Simulation summary

FrCsPtH2 (P4/nmm); HSE06 hybrid DFT; configurational energy (P4/mmm ordering taken as zero): -0.597 meV atom⁻¹
ordered Tl2CTe2.5Se0.5 (C2); r2SCAN meta-GGA; mean atomic volume: 32 Å³ per atom